DFT results

Within HISS, kesterite Ag2ZnSiS4 (uniaxially strained by +0.8% along [110]) is found to have a computed E_g^dir of 3.596 eV, a strain energy of 0.271 meV per atom and a stress along the uniaxial loading direction (positive for tension) of 0.513 GPa. When unstrained Ag2ZnSiS4 (Pc) is measured, the optical gap is 3.28 eV.